Computed values

1. U2Co3Ge (P63/mmc): r²SCAN enthalpy of formation -0.27 eV/atom
2. Ca2ZrF8 (P-421c): r²SCAN enthalpy of formation -4.15 eV/atom
3. I-Cu2WS4: vdW-DF-cx enthalpy of formation -0.44 eV/atom
4. PbSn3 (P-4m2): r2SCAN+rVV10 enthalpy of formation 0.09 eV/atom
5. pyrite-type MgTe2 (Pa-3): r2SCAN+rVV10 enthalpy of formation -0.72 eV/atom
6. CaCu2Ga2 (P4/nmm): r²SCAN enthalpy of formation -0.34 eV/atom
7. RhSbS (P213): r²SCAN enthalpy of formation -0.67 eV/atom
8. Hg3SeS2 (Fdd2): r2SCAN+rVV10 enthalpy of formation -0.21 eV/atom
9. Sc6ReO12 (R-3): r2SCANh enthalpy of formation -3.43 eV/atom
10. Zr3Ru4In (R-3m): r²SCAN enthalpy of formation -0.63 eV/atom
11. Bi2O2Te (I4/mmm): r²SCAN enthalpy of formation -0.95 eV/atom
12. C3H8ON2F (P1): HSE06+D3 enthalpy of formation -0.58 eV/atom
13. Ag2CdSnTe2Se2 (P1): r2SCAN+rVV10 enthalpy of formation -0.30 eV/atom
14. ZnAl2GeN4 (I-42m): r2SCANh enthalpy of formation -0.99 eV/atom
15. Sr7Bi3O2 (I4/mmm): r²SCAN enthalpy of formation -1.69 eV/atom
16. Pd5Cd3 (I4/mmm): r2SCAN+rVV10 enthalpy of formation -0.40 eV/atom